DFT results

GGA-PBEsol run on GaAl3Ag8 (space group #8) finished: density = 8.679 g/cm³, mean distance to the nearest neighbour = 2.791 Å, lattice constant a = 8.188 Å, lattice constant b = 7.782 Å, lattice constant c = 6.421 Å, β of the conventional cell = 108.5 °
r2SCAN meta-GGA run on PdCo (space group #51) finished: net moment = 1.21 μB/atom; vs expt.: PdCo (phase not stated): saturation moment per atom = 1.16 μB
HSE06 hybrid DFT run on InPdLa (space group #189), (10-10)-oriented surface, 13.1 Å thick film finished: density of states within about 0.2 eV of the Fermi level = 0.624 states/eV per atom
DFT-LDA run on Ga7P2As3Sb2 (space group P1), neutral As vacancy (site 3 of 3), 28-atom cell finished: computed gap between filled and empty levels = 0.000 eV
r2SCAN meta-GGA run on Co3Hf2Ge, (10-10)-cut slab, thickness ≈ 9 Å, indices referred to the ordered cell, Ni substituted for the outermost Co finished: density of states within about 0.2 eV of the Fermi level = 0.849 states/eV per atom
r2SCAN meta-GGA run on PdSe2, (11-20)-cut slab, approximately 8 Å thick, with Pt on the outermost Pd sites finished: work function = 5.04 eV
PET-OMat-S (machine-learned potential) run on Sn4Mn4Y3 (space group #71) finished: elastic Debye temperature = 267.1 K
PET-MAD-S 1.6 (machine-learned potential) run on InTi5 (space group #65) (remark: without LO-TO splitting) finished: top optical phonon = 231 cm-1
r2SCAN+D3(BJ) run on W2S2TeSe (space group Imm2) finished: mean electron mass = 0.40 m_e
GGA-PBEsol run on MnCrVGe (space group #216), neutral vanadium-on-Mn antisite defect, pure-element reservoirs, 32-atom supercell finished: defect formation energy = 0.34 eV
r2SCAN meta-GGA run on InAgMgS3 (space group #8) finished: energy of formation = -0.92 eV/atom
HSE06 hybrid DFT run on Ba6NO3F2 (space group #12) finished: computed band gap = 0.00 eV
GGA-PBEsol run on CuRh3Ti2 (space group #164) finished: elastic constant C33 = 350.7 GPa, elastic constant C44 = 60.15 GPa, Poisson's ratio (Hill average) = 0.359, longitudinal speed of sound in a polycrystal = 5.720 km/s, transverse speed of sound in a polycrystal = 2.683 km/s, elastic Debye temperature = 375.9 K
GGA-PBEsol run on RhCo (space group P-3m1), (10-10) surface, 4.5 Å film finished: work function = 4.88 eV
r2SCAN+rVV10 run on NiRuSi (space group #156), Mn_Ni (next to 3 Ni, 6 Ru and 5 Si), 1 out of 12 (remark: doubtful: it includes the strain energy of another functional's geometry) finished: substitution energy = 0.06 eV
r2SCAN+D3(BJ) run on In3Sc3Y2N8 (space group #12), Ge_N (site 3 of 5), 1 out of 16 finished: net spin moment of the cell = 1 μB, largest spin moment on one atom = 0.330 μB
r2SCAN meta-GGA run on Y5Zr3N8 (space group R-3m), neutral Zr vacancy, 32-atom cell, from the pure elements finished: defect formation energy = 5.26 eV
r2SCAN meta-GGA run on Pb2AlZr5 (space group #15) finished: density of states within about 0.4 eV of the Fermi level = 0.880 states/eV per atom
r2SCAN+D3(BJ) run on In2Ga2S3Se (space group R3m), neutral In vacancy (site 2 of 2), 32-atom cell (remark: doubtful: the moment doesn't fit the electron count, so bands are partly filled on this k-mesh) finished: computed widest gap near the Fermi level = 1.256 eV, computed gap between filled and empty levels = 0.000 eV
MACE-MPA-0 (machine-learned potential) run on Co2MnSi (space group #123), Sb_Si, 1 out of 8 finished: substitution energy = 1.83 eV
HSE06 hybrid DFT run on MoNbCN (space group #187), V_Mo[0], pure-element reservoirs, 32-atom supercell (remark: doubtful: it includes the strain energy of another functional's geometry) finished: defect formation energy = 4.37 eV
vdW-DF-C09 run on D03-type AlV3, (110)-oriented surface, 4.2 Å thick film finished: work function = 4.17 eV
RPA@r2SCAN run on Al2In2Ti3Hf (space group #107) finished: energy of formation = -0.31 eV/atom
DFT-LDA run on CuCoRu2 (space group #187) finished: density of states within about 0.2 eV of the Fermi level = 1.192 states/eV per atom, mean Fermi velocity = 2.942 10⁵ m/s, spin polarisation near the Fermi level = 21.06 %, largest spin moment on one atom = 0.734 μB
optB86b-vdW run on AgAt (space group #216), (110)-oriented surface, 7.0 Å thick film finished: electron affinity = 4.03 eV
r2SCAN+D3(BJ)-ATM run on InGa4Al2As7 (space group R3m), neutral As vacancy (site 3 of 7), 42-atom cell (remark: doubtful: the moment doesn't fit the electron count, so bands are partly filled on this k-mesh) finished: net spin moment of the cell = 0.875 μB, largest spin moment on one atom = 0.096 μB
HSE06 hybrid DFT run on Co5Mn (space group #123) (remark: doubtful) finished: net moment = 2.14 μB/atom
PET-OMat-S (machine-learned potential) run on AgCu2Al2 (space group P4/mbm), (101) surface, 10.3 Å film finished: surface energy = 1.08 J/m2
GGA-PBEsol run on Cs5CuAs2 (space group R-3m) finished: hole mass (harmonic mean over directions) = 0.710 m_e, shear modulus (Hill average) = 6.38 GPa, Young's modulus (Hill average) = 17.00 GPa, elastic constant C11 = 30.67 GPa, elastic constant C12 = 13.96 GPa
HSE12s run on CrNb4N5 (space group #87), (001)-oriented surface, 8.6 Å thick film finished: largest spin moment on one atom = 3.353 μB
HSE06 hybrid DFT run on Sn6AuPd8 (space group #148) finished: computed band gap = 0.00 eV
GGA-PBEsol run on AgAuTa, (110)-cut slab, approximately 8 Å thick, with Mg on the outermost Ag sites finished: density of states within about 0.2 eV of the Fermi level = 0.481 states/eV per atom